amorphous WO3 with 4.1 OH per nm² (a model of tungsten's native oxide) versus amorphous SiO2 with 4.1 OH per nm², initial uptake of methoxo(methyl)bis(methylcyclopentadienyl)hafnium with no inhibitor, precursor at 10 Pa | transition-state theory on rev-vdW-DF2//r²SCAN+rVV10 (no better than guessing on published processes) (remark: this method missed its lab check on sticking probabilities; first steps on ideal surfaces, not a film's selectivity; one patch of a glass that a learned potential made; the reference surface relaxed to a lower form; the slab has a lower form; this approach missed its lab check on selectivity; uptake on oxidised W may be too high) | decimal log of the ratio of uptake rates on oxidized W and on SiO$_2$ at 150 °C: 0.1 | decimal log of the ratio of uptake rates on oxidized W and on SiO$_2$ at 250 °C: 0.9 | decimal log of the ratio of uptake rates on oxidized W and on SiO$_2$ at 350 °C: 1.9